r2SCAN+rVV10+SOC gives vanadium ditelluride in R3m a density of states within about 0.2 eV of the Fermi level of 0.215 states/eV per atom, a largest spin moment on one atom of 1.255 μB and a largest orbital moment on one atom, in size of 0.010 μB.
r²SCAN predicts that Ge4Lu2Mn3Ni in C222 has a net moment of 1.09 μB/atom.
PET-MAD-S 1.6 (machine-learned potential) gives Ag2ZnSiO4 in Pc (-1.5% biaxial strain in the (001) plane) an energy relative to the unstrained cell of 1.696 meV/atom and a mean in-plane stress, positive in tension of -1.350 GPa.
GGA-PBEsol gives Cu2NiO2 in R-3m a lowest optical phonon at the zone centre (negative if imaginary) of 25.48 cm⁻¹.